ordered W0.5Mo0.5O3 [Amm2], tungsten-on-molybdenum antisite (W_Mo), at the chemical potential limit most favorable to the defect; r²SCAN with HSE06 band edges; energy of defect formation with the Fermi level at the gap centre: 0.03 eV
Ba2Cr2OSe2F2 [I4/mmm]; r2SCAN meta-GGA; TN: 247 K; T_ord (mean field): 567 K
cotunnite HfO2, scandium on the hafnium site (Sc_Hf), at the chemical potential limit most favorable to the defect; r²SCAN with HSE06 band edges; energy of defect formation with the Fermi level at the gap centre: 0.24 eV
Li4Ba3Sb4 [Immm]; r²SCAN + SOC (remark: The undoped crystal's own electrons and holes change the coefficient by 10 μV/K or more up to 10²⁰ per cm³ at 300 K, up to 10²⁰ at 600 K and up to 10²⁰ at 900 K, and the second set's often at heavier doping and lower temperature too. Those values, of which some even have their sign reversed, hang on the overlap, and on giving electrons and holes the same relaxation time. r2SCAN can close a real gap. HSE06 gives these bands a gap of 0.02 eV); S_undoped(300 K): 3 μV/K
Ba2YbTaO6 [R-3]; HSE06 hybrid DFT; calculated electronic band gap: 4.92 eV
Mg3Ni8In [R3m]; r²SCAN + SOC; magnetic anisotropy energy density: -0.038 MJ/m³; magnetic anisotropy energy (MAE): -0.0046 meV per magnetic atom
RhAuBi6 [C2/m]; r²SCAN+rVV10; principal EFG component Vzz at the Au site: 3.27 ×10²¹ V/m²; electric field gradient asymmetry η at the gold nucleus: 0.23; unsigned quadrupole coupling constant (QCC) of Au: 43.2 MHz; position of the highest-frequency peak in the gold NQR spectrum: 21.8 MHz
ordered Bi2Te2.5Se0.5 [C2/m], valence-band holes; HSE06 + SOC; maximum power factor divided by relaxation time at 300 K: 4.4 ×10¹⁰ W/(m K² s); maximum power factor divided by relaxation time at 600 K: 5.1 ×10¹⁰ W/(m K² s)
Sc3Au2Sn [Cmmm], 197Au Mössbauer effect; r2SCAN meta-GGA; Au Mössbauer ΔEQ: -0.46 mm/s; principal EFG component Vzz at the Au site: -4.05 ×10²¹ V/m²; electric field gradient asymmetry η at the gold nucleus: 0.63
Ni2FeSi [P4/mmm]; r²SCAN + SOC; magnetic anisotropy energy density: 1.49 MJ/m³; magnetic anisotropy energy (MAE): 0.40 meV per magnetic atom
Ag5CuF8 [I-4]; r2SCAN meta-GGA; single-axis rms displacement u_rms (Ag, 298 K): 0.153 Å; single-axis rms displacement u_rms (Cu, 298 K): 0.129 Å; single-axis rms displacement u_rms (F, 298 K): 0.164 Å
Hf4VN4 [I4/m]; r2SCAN meta-GGA; elastic constant C16: -4.3 GPa
HfGeTe [P4/nmm], valence-band holes; r²SCAN + SOC (remark: The undoped crystal's own electrons and holes change the coefficient by 10 μV/K or more up to 10²¹ per cm³ at 300 K, up to 10²¹ at 600 K and up to 10²¹ at 900 K, and the second set's often at heavier doping and lower temperature too. Those values, of which some even have their sign reversed, hang on the overlap, and on giving electrons and holes the same relaxation time. r2SCAN can close a real gap. HSE06 gives these bands no gap); thermopower S with 1e+18 carriers/cm³ at 900 K: 4 μV/K; thermopower S with 1e+19 carriers/cm³ at 900 K: 4 μV/K; thermopower S with 1e+20 carriers/cm³ at 900 K: 4 μV/K; thermopower S with 1e+21 carriers/cm³ at 900 K: 8 μV/K
BaPtSnSi2 [I4mm]; r2SCAN meta-GGA; principal EFG component Vzz at the Pt site: 5.06 ×10²¹ V/m²; electric field gradient asymmetry η at the platinum nucleus: 0.00
CuAuIn2Te4 [I-4]; GW (G0W0@HSE06); calculated direct gap Eg^dir: 0.72 eV
Rh2Pd3Pt2 [C2/m]; r2SCAN meta-GGA; principal EFG component Vzz at the Pt site: -1.40 ×10²¹ V/m²; electric field gradient asymmetry η at the platinum nucleus: 0.22